Computed values

According to LDA, TiCo2CuAlGa (Pmm2) (Pmm2 order with 0% unlike pairs) (remark: doubtful: it includes the strain energy of another functional's geometry) has an E − E(Pmm2 order, 50% unlike pairs) of -2.422 meV/atom.